DFT (PBEsol) run on Cs4AsF in R-3m finished: m_e* = 0.19 m0
DFT (PBEsol) run on rock-salt LiCl in Fm-3m, -2% biaxial strain in the (001) plane finished: m_e* = 0.47 m0
optB88-vdW run on Ag2PbGeTe4 in Ama2, -2.4% biaxial strain in the (001) plane finished: m_e* = 0.83 m0
DFT (PBEsol) run on Zn3Cd2Te5 in #160 finished: m_e* = 0.07 m0
DFT (r2SCAN) run on silica (SiO2) in #9, -4.5% uniaxial strain along [100] finished: m_e* = 0.55 m0 [observed: SiO2 (amorphous): electron mass = 0.5 m_e (film, tunnelling effective mass, thermally grown thin oxide, Fowler-Nordheim tunnelling)]
DFT (PBE) run on SnSi3C4 in #38, +1.6% uniaxial strain along [100], other dimensions held finished: m_e* = 0.30 m0
DFT (PBE) run on Sn2HfSr3O9 in #123 finished: m_e* = 0.26 m0
PBEsol+D3(BJ) run on GaInS2 in #187 finished: m_e* = 0.15 m0